Relaxed structures from a DFT study of a Si dangling bond (backed by two Si and one O) near the interface of HfO2/SiO2 on Si(001)

They can include metastable forms and reference structures, such as a clean host or a free molecule. Learned potentials proposed many of the starting structures, and made any amorphous part.

A reaction's end (H4Hf33O130Si122, charge +1, net moment 1 μB), relaxed in r2SCAN:
289
Lattice="10.8885 0 0 0 10.8885 0 1.0762 -0.3654 37.9438" pbc="T T T"
O 2.857 2.74 0.155
O 8.324 8.12 0.207
Si 9.469 9.273 0.234
Si 4.04 3.861 0.26
Si 2.013 7.049 0.343
Si 1.594 1.739 0.395
Si 4.114 9.394 0.391
Si 7.52 1.802 0.536
Si 7.207 6.972 0.471
Si 9.193 3.586 0.577
Si 0.252 8.15 1.528
Si 2.835 0.056 1.597
Si 5.684 2.784 1.638
Si 8.491 0.027 1.699
Si 3.035 5.468 1.708
Si 5.64 8.201 1.727
Si 0.104 2.771 1.843
Si 8.318 5.386 1.782
Si 4.279 1.382 2.955
Si 1.568 4.162 3.05
Si 9.793 6.798 2.975
Si 1.536 9.536 2.978
Si 7.042 9.577 3.025
Si 6.933 4.107 3.141
Si 4.347 6.811 3.109
Si 9.787 1.3 3.178
Si 5.637 0.032 4.372
Si 2.935 2.741 4.367
Si 8.354 2.711 4.435
Si 0.219 5.492 4.43
Si 2.917 8.195 4.378
Si 8.41 8.169 4.358
Si 5.649 5.471 4.522
Si 0.262 10.839 4.482
Si 4.292 9.548 5.749
Si 1.61 1.375 5.774
Si 6.986 1.366 5.771
Si 4.257 4.085 5.789
Si 9.739 4.096 5.764
Si 1.573 6.848 5.769
Si 7.062 6.839 5.789
Si 9.741 9.501 5.782
Si 8.366 -0.002 7.111
Si 0.219 2.731 7.129
Si 5.641 2.733 7.136
Si 2.914 5.474 7.132
Si 5.666 8.194 7.133
Si 2.956 0.021 7.155
Si 8.396 5.453 7.159
Si 0.209 8.162 7.159
Si 4.317 1.383 8.517
Si 9.72 1.363 8.47
Si 1.565 4.117 8.487
Si 7.003 4.086 8.492
Si 4.299 6.812 8.486
Si 9.746 6.811 8.53
Si 1.574 9.531 8.492
Si 7.031 9.548 8.499
Si 11.059 -0.019 9.833
Si 2.957 2.786 9.841
Si 5.696 0.027 9.871
Si 8.35 2.708 9.857
Si 5.652 5.448 9.866
Si 11.1 5.445 9.887
Si 2.954 8.183 9.859
Si 8.37 8.178 9.882
Si 1.566 1.38 11.075
Si 9.686 4.087 11.196
Si 1.587 6.823 11.217
Si 6.992 6.817 11.227
Si 4.357 9.536 11.198
Si 7.028 1.36 11.289
Si 4.32 4.106 11.275
Si 9.708 9.538 11.268
Si 2.969 0.087 12.416
Si 11.064 2.656 12.443
Si 2.966 5.517 12.612
Si 8.341 5.46 12.592
Si 5.683 8.185 12.643
Si 11.111 8.173 12.588
Si 8.33 -0.039 12.705
Si 5.68 2.73 12.67
Si 1.53 4.045 13.715
Si 1.671 9.605 13.753
Si 4.282 1.313 13.943
Si 9.788 1.322 13.93
Si 9.736 6.815 13.942
Si 7.013 4.119 14.043
Si 4.251 6.924 14.052
Si 7.003 9.484 14.166
Si 2.622 2.524 15.082
Si 10.944 5.184 15.093
Si 0.558 0.181 15.181
Si 8.731 2.96 15.209
Si 3.277 8.776 15.242
Si 5.844 5.768 15.33
Si 5.098 10.406 15.26
Si 8.245 7.847 15.479
O 1.566 1.392 15.609
O 9.849 4.079 15.677
O 7.061 6.765 15.762
H 0.851 5.811 16.169
O 3.047 3.345 16.411
O 8.184 2.175 16.527
O 11.199 10.241 16.571
H 5.38 -0.048 16.658
O 5.092 5.429 16.729
O 2.485 8.649 16.697
O 8.913 8.104 16.956
Si 1.281 9.36 17.558
O 6.474 3.569 17.845
Si 7.849 2.726 18.02
Si 2.583 3.388 17.968
O 10.024 5.915 17.976
O 1.059 3.984 18.076
Si 5.309 4.656 18.13
Si 9.782 7.502 18.208
O 11.222 8.241 18.233
O 9.216 3.48 18.499
O 2.674 1.897 18.556
O 3.824 4.212 18.64
Si 10.493 4.503 18.655
O 1.964 10.267 18.702
O 7.409 1.531 18.985
O 5.952 5.573 19.293
Si 2.069 0.772 19.534
O 8.995 7.741 19.628
O 0.568 1.295 19.89
O 6.661 10.083 19.98
O 10.719 4.765 20.219
Si 7.525 0.557 20.26
O 9.127 0.281 20.409
Si 6.387 5.198 20.814
O 2.939 0.596 20.874
Si 10.383 1.049 21.05
O 7.83 4.538 21.075
Si 9.194 8.003 21.225
Hf 5.993 8.817 21.321
O 5.282 4.166 21.436
O 6.384 6.675 21.505
O 10.37 8.965 21.564
O 7.084 1.213 21.658
O 3.251 5.767 21.659
Hf 9.714 4.478 21.836
O 10.025 2.433 21.891
O 4.141 8.242 21.869
O 9.318 6.594 22.077
O 1.545 7.705 22.144
O 7.857 8.588 22.053
O 2.85 3.152 22.166
Si 3.886 4.376 22.193
O 11.026 0.29 22.331
Si 3.009 7.196 22.364
O 5.38 10.295 22.579
Hf 3.15 1.046 22.794
O 11.291 4.827 23.142
Hf 0.687 9.243 23.116
Hf 7.579 6.654 23.334
O 2.577 9.966 23.283
Hf 6.575 0.86 23.545
O 4.903 1.974 23.587
O 1.584 1.822 23.728
O 3.836 4.613 23.849
O 6.468 5.024 23.815
O 8.857 4.876 23.944
Hf 10.429 1.549 23.955
O 8.405 1.996 24.006
O 3.343 7.221 24.04
O 5.875 7.632 24.031
Hf 4.429 9.207 24.127
Hf 1.842 3.838 24.171
Hf 10.427 6.043 24.732
O 11.458 7.838 24.653
O 10.631 10.611 24.729
O 8.728 7.465 24.786
O 6.214 10.156 24.893
Hf 7.499 3.619 25.009
Hf 5.035 5.937 24.98
O 3.71 0.348 25.051
O 10.995 3.084 25.253
O 6.578 1.682 25.55
O 1.376 5.49 25.464
Hf 4.539 2.213 25.722
O 2.711 3.02 25.896
O 5.583 4.024 25.925
Hf 2.15 7.327 26.004
O 3.71 8.783 26.027
O 6.695 6.282 26.319
O 3.755 6.035 26.503
O 8.598 9.778 26.519
O 9.784 6.002 26.606
Hf 6.814 -0.238 26.758
O 1.449 0.786 26.846
Hf 8.293 7.596 26.781
Hf 10.516 10.431 26.782
O 7.99 3.766 26.903
O 1.273 9.129 26.862
Hf 3.014 10.484 26.898
O 9.918 1.463 27.027
Hf 0.931 2.725 27.15
O 4.684 0.898 27.35
O 6.492 8.82 27.555
Hf 6.502 4.924 27.886
O 9.967 7.951 28.017
O 1.934 6.909 28.065
O 7.26 1.138 28.192
O 10.383 3.92 28.201
O 2.234 3.797 28.316
Hf 8.869 2.502 28.371
O 4.898 3.671 28.446
Hf 3.37 5.479 28.485
O 8.017 6.178 28.545
Hf 9.949 5.862 28.744
O 5.216 6.394 28.844
O 2.765 9.724 28.858
O 10.613 10.341 28.868
Hf 0.828 8.52 28.968
Hf 5.59 1.885 29.197
O 0.917 1.874 29.346
O 7.29 3.476 29.4
Hf 5.761 8.333 29.383
O 5.399 10.486 29.653
O 3.722 1.511 29.898
O 11.06 6.947 30.112
Hf 2.35 2.975 30.194
O 9.268 1.886 30.27
O 2.898 5.122 30.375
O 7.375 8.209 30.366
Hf 3.595 10.366 30.511
Hf 10.891 0.497 30.577
O 9.529 4.669 30.741
O 4.398 8.475 30.887
O 0.922 9.37 30.878
O 5.847 2.502 31.235
Hf 7.921 3.249 31.384
O 1.937 0.866 31.604
O 1.051 3.696 31.651
Si 7.704 8.413 31.933
Si 10.572 4.511 31.954
O 3.499 3.389 32.065
O 7.068 4.931 32.074
Hf 11.157 7.873 32.12
O 9.165 7.855 32.205
O 9.876 0.096 32.273
O 2.388 7.22 32.255
O 7.452 9.961 32.307
Hf 2.508 5.192 32.445
Si 4.825 2.603 32.504
O 7.807 1.719 32.636
O 11.228 5.822 32.619
O 3.205 9.844 32.697
O 6.496 7.597 32.755
Si 8.403 0.253 32.912
O 4.251 1.127 32.896
O 4.718 5.95 32.941
Hf 4.051 7.96 32.944
Si 2.739 0.481 32.987
O 9.76 3.598 33.065
Si 6.367 5.945 33.083
O 5.435 3.321 33.841
O 11.198 8.719 33.923
O 1.919 0.782 34.314
O 2.425 5.2 34.416
O 8.259 0.068 34.54
O 7.178 5.841 34.503
Si 9.977 3.444 34.718
O 3.41 7.624 34.814
O 11.501 2.89 35.075
O 9.254 7.47 35.247
O 3.482 2.543 35.341
O 8.788 2.516 35.266
O 9.632 4.916 35.285
Si 10.754 8.138 35.346
Si 1.949 1.963 35.429
Si 5.108 2.8 35.36
Si 2.436 6.459 35.423
Si 7.807 1.246 35.542
O 6.194 1.577 35.525
Si 8.479 6.062 35.456
O 11.821 6.989 35.744
O 5.434 3.809 36.61
O 10.799 9.228 36.592
O 1.855 1.275 36.903
O 2.87 5.887 36.894
O 8.148 0.78 37.05
O 7.86 5.998 36.965
H 5.839 9.6 37.126
H 10.772 3.659 37.206
O 4.107 7.891 37.876

A reaction's end (H4Hf33O130Si122, charge +1, net moment 1 μB), relaxed in r2SCAN:
289
Lattice="10.8885 0 0 0 10.8885 0 1.0762 -0.3654 37.9438" pbc="T T T"
O 2.859 2.739 0.144
O 8.324 8.121 0.197
Si 9.47 9.275 0.241
Si 4.041 3.862 0.265
Si 1.595 1.741 0.399
Si 2.012 7.052 0.351
Si 4.111 9.396 0.394
Si 7.521 1.806 0.542
Si 7.207 6.976 0.475
Si 9.191 3.588 0.582
Si 0.251 8.153 1.52
Si 2.833 0.059 1.593
Si 5.684 2.788 1.631
Si 8.495 0.029 1.693
Si 3.039 5.472 1.701
Si 5.64 8.204 1.722
Si 0.106 2.773 1.837
Si 8.316 5.391 1.778
Si 4.28 1.385 2.953
Si 1.569 4.167 3.049
Si 9.793 6.802 2.977
Si 1.537 9.537 2.977
Si 7.043 9.583 3.024
Si 6.934 4.109 3.139
Si 4.351 6.814 3.109
Si 9.79 1.304 3.177
Si 8.412 8.176 4.347
Si 5.638 0.036 4.363
Si 2.936 2.746 4.353
Si 8.354 2.713 4.423
Si 0.222 5.497 4.421
Si 2.92 8.199 4.366
Si 5.654 5.477 4.514
Si 0.265 10.843 4.473
Si 4.294 9.552 5.745
Si 1.615 1.379 5.768
Si 6.987 1.37 5.766
Si 4.257 4.091 5.779
Si 9.739 4.099 5.756
Si 7.067 6.846 5.785
Si 1.576 6.855 5.762
Si 9.742 9.507 5.778
Si 2.961 0.029 7.143
Si 8.367 0.003 7.099
Si 0.215 2.73 7.111
Si 5.641 2.742 7.117
Si 2.917 5.481 7.114
Si 8.403 5.461 7.146
Si 0.214 8.167 7.144
Si 5.671 8.202 7.12
Si 4.325 1.392 8.509
Si 9.72 1.367 8.465
Si 1.562 4.122 8.463
Si 7.005 4.093 8.478
Si 4.301 6.819 8.473
Si 9.753 6.82 8.523
Si 1.576 9.54 8.481
Si 7.035 9.554 8.495
Si 11.058 -0.021 9.819
Si 8.345 2.714 9.837
Si 2.945 2.792 9.81
Si 5.666 5.469 9.845
Si 2.967 8.198 9.839
Si 5.704 0.039 9.858
Si 11.098 5.437 9.865
Si 8.379 8.185 9.871
Si 1.578 1.372 11.058
Si 4.337 4.088 11.236
Si 9.664 4.105 11.183
Si 1.558 6.849 11.189
Si 7.009 6.827 11.227
Si 4.365 9.555 11.192
Si 7.035 1.367 11.287
Si 9.713 9.54 11.273
Si 2.967 0.086 12.406
Si 11.014 2.624 12.373
Si 3.173 5.732 12.461
Si 8.339 5.461 12.601
Si 5.735 8.242 12.621
Si 11.114 8.177 12.597
Si 8.347 -0.024 12.708
Si 5.671 2.736 12.653
H 2.411 4.91 13.623
Si 1.669 9.61 13.753
Si 4.284 1.315 13.923
Si 1.286 3.837 13.927
Si 9.795 1.335 13.969
Si 6.98 4.12 14.034
Si 9.729 6.837 13.954
Si 4.332 7.016 14.073
Si 7.025 9.518 14.194
Si 0.554 0.142 15.206
Si 2.64 2.42 15.156
Si 8.641 2.933 15.216
Si 10.815 5.201 15.212
Si 5.862 5.777 15.336
Si 3.281 8.822 15.25
Si 5.108 10.436 15.268
Si 8.251 7.866 15.494
O 1.635 1.263 15.716
O 9.676 4.115 15.722
O 7.083 6.765 15.777
O 3.083 3.299 16.436
O 8.119 2.131 16.534
O 11.151 10.177 16.57
H 5.377 0.005 16.66
O 5.087 5.447 16.724
O 2.492 8.662 16.7
O 8.931 8.105 16.968
Si 1.276 9.351 17.566
O 6.455 3.579 17.841
O 10.059 5.903 17.934
Si 7.819 2.719 18.025
Si 2.587 3.39 17.987
O 1.052 3.972 18.04
Si 5.301 4.677 18.131
Si 9.801 7.488 18.211
O 11.245 8.219 18.256
O 9.202 3.471 18.473
O 2.686 1.918 18.611
O 3.809 4.251 18.64
Si 10.487 4.485 18.641
O 1.951 10.289 18.686
O 7.377 1.543 19.008
O 5.954 5.586 19.292
Si 2.062 0.772 19.556
O 9.008 7.702 19.627
O 11.449 1.296 19.902
O 6.652 10.079 19.987
O 10.709 4.75 20.201
Si 7.513 0.553 20.272
O 9.119 0.285 20.395
Si 6.389 5.201 20.815
O 2.925 0.57 20.893
Si 10.369 1.046 21.057
O 7.833 4.538 21.066
Si 9.201 7.993 21.224
Hf 5.99 8.815 21.337
O 5.282 4.167 21.43
O 6.387 6.675 21.508
O 10.379 8.958 21.546
O 7.087 1.2 21.675
O 3.247 5.76 21.66
Hf 9.715 4.475 21.838
O 10.014 2.432 21.894
O 4.136 8.235 21.853
O 7.866 8.584 22.048
O 9.325 6.589 22.082
O 1.542 7.697 22.147
O 2.859 3.141 22.167
Si 3.888 4.371 22.195
O 10.999 0.282 22.339
Si 3.008 7.191 22.363
O 5.371 10.294 22.59
Hf 3.154 1.037 22.812
O 11.293 4.819 23.137
Hf 0.683 9.236 23.117
Hf 7.582 6.653 23.339
O 2.57 9.956 23.291
Hf 6.574 0.853 23.564
O 4.906 1.974 23.598
O 1.579 1.815 23.723
O 3.836 4.612 23.849
O 6.469 5.024 23.812
O 8.858 4.87 23.94
Hf 10.425 1.542 23.968
O 8.402 1.99 24.014
O 3.346 7.22 24.038
O 5.875 7.635 24.024
Hf 4.424 9.204 24.138
Hf 1.842 3.831 24.173
Hf 10.427 6.036 24.735
O 11.457 7.832 24.653
O 10.63 10.604 24.735
O 8.73 7.461 24.788
O 6.21 10.151 24.905
O 3.707 0.345 25.049
Hf 7.497 3.617 25.012
Hf 5.036 5.935 24.979
O 10.996 3.082 25.255
O 1.378 5.485 25.461
O 6.579 1.678 25.561
Hf 4.54 2.211 25.735
O 2.711 3.014 25.895
O 5.583 4.023 25.92
Hf 2.149 7.322 26.008
O 3.709 8.778 26.033
O 6.696 6.279 26.314
O 3.755 6.032 26.502
O 8.594 9.776 26.524
O 9.787 5.999 26.607
Hf 6.808 -0.244 26.773
O 1.447 0.782 26.846
Hf 8.293 7.594 26.786
Hf 10.512 10.425 26.791
O 7.991 3.764 26.902
O 1.272 9.124 26.865
Hf 3.009 10.48 26.906
O 9.916 1.46 27.027
Hf 0.931 2.72 27.158
O 4.684 0.886 27.352
O 6.493 8.811 27.56
Hf 6.503 4.921 27.887
O 9.966 7.949 28.019
O 1.935 6.905 28.065
O 7.261 1.135 28.199
O 10.383 3.918 28.202
O 2.237 3.792 28.316
Hf 8.869 2.5 28.376
O 4.901 3.661 28.436
Hf 3.37 5.475 28.487
O 8.016 6.178 28.543
Hf 9.949 5.859 28.75
O 5.217 6.386 28.844
O 2.762 9.724 28.862
O 10.612 10.338 28.872
Hf 0.828 8.517 28.974
Hf 5.592 1.883 29.205
O 0.918 1.871 29.344
O 7.292 3.477 29.4
Hf 5.76 8.326 29.39
O 5.401 10.482 29.653
O 3.723 1.509 29.897
O 11.062 6.942 30.112
Hf 2.349 2.972 30.199
O 9.271 1.887 30.271
O 2.901 5.116 30.376
O 7.374 8.204 30.37
Hf 3.597 10.364 30.516
Hf 10.892 0.495 30.583
O 9.53 4.672 30.738
O 4.395 8.471 30.887
O 0.918 9.367 30.881
O 5.845 2.506 31.235
Hf 7.921 3.251 31.39
O 1.937 0.865 31.603
O 1.049 3.695 31.65
Si 7.704 8.41 31.938
Si 10.57 4.511 31.955
O 3.496 3.386 32.069
O 7.066 4.933 32.074
Hf 11.157 7.873 32.131
O 9.165 7.85 32.205
O 9.874 0.096 32.274
O 2.388 7.217 32.256
O 7.453 9.958 32.308
Si 4.824 2.603 32.508
Hf 2.508 5.191 32.453
O 7.803 1.715 32.629
O 11.229 5.821 32.62
O 3.203 9.843 32.696
O 6.493 7.596 32.758
Si 8.4 0.252 32.915
O 4.252 1.123 32.888
O 4.716 5.948 32.943
Si 2.739 0.48 32.989
Hf 4.049 7.958 32.953
O 9.754 3.599 33.062
Si 6.366 5.943 33.089
O 5.435 3.319 33.843
O 11.195 8.722 33.926
O 1.918 0.783 34.313
O 2.424 5.202 34.419
O 8.255 0.07 34.541
O 7.177 5.839 34.505
Si 9.974 3.445 34.719
O 3.407 7.623 34.815
O 11.498 2.889 35.07
O 9.251 7.472 35.243
O 3.479 2.545 35.334
O 8.78 2.518 35.258
O 9.631 4.918 35.281
Si 1.947 1.964 35.432
Si 5.106 2.801 35.366
Si 2.433 6.458 35.431
Si 10.749 8.141 35.352
Si 7.803 1.248 35.547
O 6.19 1.575 35.525
Si 8.478 6.064 35.461
O 11.817 6.988 35.74
O 5.434 3.812 36.611
O 10.799 9.231 36.594
O 1.854 1.277 36.904
O 2.867 5.889 36.899
O 7.86 5.998 36.968
O 8.151 0.784 37.052
H 5.838 9.603 37.131
H 10.764 3.657 37.206
O 4.104 7.894 37.872

A reaction's end (H4Hf33O130Si122, charge +1, net moment 1 μB), relaxed in HSE06:
289
Lattice="10.8885 0 0 0 10.8885 0 1.0762 -0.3654 37.9438" pbc="T T T"
O 2.858 2.726 0.188
O 8.325 8.114 0.241
Si 4.037 3.847 0.279
Si 9.469 9.263 0.252
Si 1.597 1.725 0.415
Si 2.013 7.049 0.354
Si 4.114 9.392 0.416
Si 7.207 6.969 0.489
Si 7.515 1.796 0.561
Si 9.184 3.573 0.61
Si 0.251 8.143 1.544
Si 2.835 0.051 1.622
Si 8.489 0.016 1.712
Si 5.68 2.777 1.66
Si 3.031 5.461 1.716
Si 5.639 8.194 1.744
Si 8.313 5.38 1.802
Si 0.103 2.759 1.857
Si 4.277 1.377 2.972
Si 9.792 6.792 2.986
Si 1.533 9.529 2.992
Si 7.041 9.57 3.037
Si 1.566 4.155 3.057
Si 4.345 6.801 3.118
Si 9.785 1.29 3.188
Si 6.929 4.103 3.155
Si 5.636 0.026 4.381
Si 2.932 2.738 4.375
Si 8.353 2.705 4.439
Si 0.217 5.485 4.436
Si 2.916 8.188 4.384
Si 8.41 8.163 4.366
Si 5.645 5.465 4.533
Si 0.26 10.832 4.492
Si 1.608 1.37 5.778
Si 6.985 1.361 5.773
Si 4.253 4.08 5.795
Si 9.737 4.089 5.765
Si 1.571 6.842 5.771
Si 7.061 6.834 5.793
Si 4.29 9.542 5.752
Si 9.738 9.494 5.787
Si 8.365 -0.006 7.11
Si 0.216 2.726 7.128
Si 5.639 2.727 7.135
Si 2.912 5.47 7.132
Si 5.665 8.189 7.132
Si 2.955 0.016 7.154
Si 8.395 5.447 7.158
Si 0.208 8.155 7.159
Si 4.316 1.377 8.513
Si 9.718 1.359 8.465
Si 1.563 4.113 8.481
Si 7.002 4.08 8.486
Si 4.297 6.808 8.48
Si 9.745 6.805 8.526
Si 1.574 9.527 8.486
Si 7.029 9.544 8.493
Si 11.058 -0.024 9.821
Si 8.348 2.704 9.848
Si 2.956 2.783 9.832
Si 5.695 0.023 9.863
Si 5.65 5.444 9.855
Si 11.1 5.441 9.878
Si 2.954 8.18 9.851
Si 8.368 8.174 9.872
Si 1.564 1.375 11.059
Si 9.685 4.084 11.183
Si 1.587 6.82 11.204
Si 6.988 6.814 11.21
Si 4.358 9.532 11.187
Si 7.027 1.356 11.277
Si 4.318 4.104 11.261
Si 9.707 9.535 11.253
Si 2.969 0.085 12.396
Si 11.062 2.651 12.424
Si 2.968 5.517 12.595
Si 8.339 5.459 12.57
Si 5.683 8.179 12.627
Si 11.11 8.17 12.568
Si 8.329 -0.044 12.687
Si 5.677 2.728 12.65
Si 1.53 4.044 13.689
Si 1.671 9.601 13.728
Si 4.28 1.311 13.921
Si 9.784 1.318 13.91
Si 9.732 6.815 13.917
Si 7.011 4.12 14.014
Si 4.253 6.921 14.037
Si 7.005 9.477 14.143
Si 2.619 2.523 15.056
Si 10.936 5.178 15.057
Si 0.56 0.179 15.151
Si 8.723 2.959 15.179
Si 3.28 8.777 15.213
Si 5.099 10.401 15.226
Si 5.85 5.765 15.31
Si 8.246 7.845 15.46
O 1.562 1.392 15.566
O 9.84 4.078 15.632
O 7.063 6.766 15.733
H 0.834 5.799 16.142
O 3.03 3.339 16.39
O 8.174 2.186 16.5
O 11.21 10.246 16.543
H 5.382 -0.06 16.624
O 5.114 5.415 16.711
O 2.495 8.661 16.671
O 8.915 8.099 16.937
Si 1.291 9.369 17.53
Si 2.575 3.393 17.946
O 6.468 3.552 17.851
Si 7.853 2.725 17.998
O 10.038 5.928 17.971
O 1.059 4 18.064
Si 5.311 4.647 18.115
Si 9.792 7.513 18.19
O 11.23 8.253 18.201
O 2.654 1.908 18.543
O 9.214 3.495 18.462
O 3.821 4.212 18.609
Si 10.492 4.51 18.64
O 1.969 10.274 18.677
O 7.443 1.521 18.962
O 5.947 5.561 19.284
Si 2.061 0.775 19.516
O 9.019 7.759 19.614
O 11.445 1.276 19.88
O 6.657 10.09 19.966
Si 7.523 0.558 20.248
O 10.701 4.75 20.206
O 9.12 0.275 20.423
Si 6.375 5.198 20.808
O 2.931 0.611 20.855
Si 10.38 1.044 21.047
O 7.814 4.542 21.083
Si 9.193 8 21.216
Hf 5.988 8.816 21.299
O 5.266 4.177 21.435
O 6.369 6.675 21.494
O 7.07 1.218 21.638
O 10.357 8.958 21.595
O 3.241 5.78 21.667
Hf 9.704 4.478 21.828
O 10.025 2.429 21.885
O 4.144 8.247 21.87
O 7.848 8.574 22.028
O 9.307 6.588 22.059
O 1.551 7.724 22.146
O 2.844 3.169 22.171
Si 3.877 4.391 22.197
O 11.027 0.292 22.328
Si 3.011 7.21 22.368
O 5.404 10.279 22.576
Hf 3.132 1.057 22.775
O 11.269 4.822 23.145
Hf 0.692 9.252 23.122
Hf 7.57 6.654 23.322
O 2.586 9.98 23.274
Hf 6.572 0.865 23.528
O 4.884 1.956 23.574
O 1.576 1.837 23.714
O 3.831 4.623 23.849
O 6.463 5.03 23.824
Hf 10.428 1.561 23.946
O 8.847 4.883 23.937
O 8.398 2.005 24
O 3.343 7.234 24.04
O 5.873 7.629 24.038
Hf 4.434 9.215 24.126
Hf 1.835 3.848 24.174
Hf 10.417 6.05 24.726
O 11.454 7.846 24.655
O 10.634 10.631 24.731
O 8.72 7.456 24.779
O 6.212 10.172 24.893
Hf 7.491 3.627 25.014
Hf 5.034 5.939 24.989
O 3.704 0.349 25.064
O 10.997 3.081 25.255
O 6.567 1.695 25.527
O 1.367 5.502 25.452
Hf 4.53 2.208 25.707
O 2.705 3.023 25.889
O 5.576 4.026 25.93
Hf 2.147 7.333 26.006
O 3.7 8.791 26.023
O 6.689 6.286 26.328
O 3.746 6.044 26.507
O 8.604 9.782 26.517
O 9.778 6.01 26.602
Hf 6.822 -0.231 26.753
Hf 8.294 7.596 26.779
Hf 10.522 10.445 26.784
O 1.451 0.79 26.859
O 7.977 3.768 26.911
O 1.273 9.136 26.869
Hf 3.013 10.487 26.908
O 9.924 1.472 27.043
Hf 0.928 2.727 27.155
O 4.683 0.915 27.347
O 6.504 8.836 27.563
Hf 6.502 4.933 27.895
O 9.969 7.945 28.018
O 1.929 6.912 28.063
O 7.252 1.152 28.182
O 10.378 3.927 28.203
O 2.234 3.797 28.32
Hf 8.864 2.511 28.378
O 4.9 3.692 28.468
Hf 3.369 5.483 28.488
O 8.019 6.185 28.545
Hf 9.951 5.872 28.739
O 5.208 6.411 28.845
O 2.766 9.725 28.869
O 10.616 10.34 28.866
Hf 0.826 8.524 28.969
Hf 5.586 1.892 29.197
O 0.915 1.88 29.364
O 7.289 3.477 29.41
Hf 5.765 8.347 29.39
O 5.393 10.493 29.646
O 3.724 1.518 29.905
O 11.056 6.951 30.112
Hf 2.351 2.983 30.2
O 9.256 1.878 30.268
O 2.887 5.12 30.376
O 7.373 8.229 30.381
Hf 3.597 10.375 30.519
Hf 10.885 0.496 30.578
O 9.537 4.648 30.77
O 4.412 8.494 30.901
O 0.906 9.369 30.879
O 5.854 2.493 31.248
Hf 7.922 3.247 31.394
O 1.939 0.856 31.61
O 1.066 3.696 31.669
Si 7.713 8.422 31.944
Si 10.585 4.501 31.977
O 3.514 3.401 32.06
O 7.074 4.925 32.1
Hf 11.16 7.871 32.126
O 9.172 7.862 32.204
O 9.881 0.103 32.279
O 2.401 7.224 32.261
O 7.463 9.965 32.331
Si 4.826 2.603 32.51
Hf 2.518 5.199 32.45
O 7.824 1.723 32.649
O 11.243 5.822 32.616
O 3.212 9.85 32.704
O 6.513 7.599 32.765
Si 8.415 0.259 32.926
O 4.242 1.133 32.898
Si 2.737 0.481 32.994
O 4.736 5.964 32.955
Hf 4.062 7.966 32.953
O 9.793 3.597 33.102
Si 6.383 5.951 33.099
O 5.426 3.309 33.855
O 11.193 8.708 33.934
O 1.92 0.785 34.32
O 2.438 5.217 34.42
O 7.19 5.849 34.519
O 8.273 0.074 34.554
Si 9.996 3.44 34.75
O 3.425 7.635 34.823
O 11.516 2.885 35.118
O 8.809 2.507 35.288
O 9.633 4.906 35.317
O 9.268 7.458 35.27
O 3.49 2.523 35.364
Si 5.113 2.785 35.373
Si 2.454 6.47 35.428
Si 10.763 8.132 35.36
O 6.21 1.574 35.53
Si 1.958 1.948 35.452
Si 8.487 6.058 35.478
Si 7.821 1.246 35.558
O 11.841 6.997 35.755
O 5.434 3.784 36.631
O 10.8 9.215 36.612
O 1.871 1.251 36.92
O 2.884 5.9 36.9
O 7.862 6.002 36.983
O 8.147 0.787 37.07
H 10.753 3.641 37.234
H 5.836 9.598 37.151
O 4.102 7.896 37.91
